Computed values

At the DFT-r2SCAN level, GdNaCs4O4 (space group I222) shows a volumetric mass density of 5.21 g/cm3 and a cohesive energy of 3.73 eV atom⁻¹. According to LDA, germanium in the (001) face of silicon at −1 percent strain with the arsenic chemical potential set to Δμ = −0.08 eV has an E_surf of 0.457 J/m2, a chemical potential Δμ at clearing of -0.947 eV, an average surface stress of 1.90 N/m, a distance to the nearest phase boundary of 0.87 eV and an E_segr of -0.00720 eV. According to DFT-r2SCAN, YCr4Al8 (space group I4/mmm) has a magnetic moment of 0.00 μ_B/atom. At the r2SCAN+rVV10 level, Cr2BiAgO8 (space group I-4) shows a calculated band gap of 1.53 eV. At the RPBE level, the (110) surface of Ni2TiSn (space group Fm-3m) shows a RPBE adsorption energy of Cl of -1.86 eV, an adsorption energy of OH calculated with the RPBE functional of -1.11 eV and a RPBE adsorption energy of Cl relative to that of OH of -0.74 eV. According to r2SCAN+rVV10, the (201) surface plane of InBr (space group Cmcm) has a surface energy σ of 0.24 J/m2. At the r2SCAN+rVV10 level, VLiSe2 (space group P63/mmc) shows a volumetric mass density of 5.11 g/cm3, an E_compound − E_competing phases of 45 meV atom⁻¹ and a cohesive energy of 4.11 eV atom⁻¹. According to PBE-D3, Be-ZIF with Cl at the 2-position and N at the 4- and 5-positions of the linker has a bulk modulus B of 16.8 GPa, a zero-frequency dielectric constant of 2.08 and a largest cavity diameter (LCD) of 8.92 Å. At the DFT-PBE level, KRu2P2 (space group I4/mmm) shows an average volume per atom of 20.7 Å3/atom. According to DFT-r2SCAN, K2Hg(SeO3)2 (space group R-3m) has a heat of formation of -1.21 eV atom⁻¹. At the DFT-r2SCAN level, ThEu2O4Se (space group P4/mmm) shows a heat of formation of -3.27 eV atom⁻¹. At the DFT-r2SCAN level, Nd2GaAlO6 (space group P21/c) shows a K0 of 189 GPa.